O vacancy near the amorphous La₂O₃/amorphous SiO₂ interface, 0.8 Å from interface 2 in a-La₂O₃, coordinated by 3 La and 1 Si | HISS (remark: one site in one model; shallow levels aren't counted; the defect moves or rebonds away from this site; a nearby site is lower; a lower state of another sort isn't counted; a lower structure may be missing) | stable charge state q at EF = EV (amorphous La₂O₃) 2 e | stable charge state at the CBM of amorphous La₂O₃ 0.00 e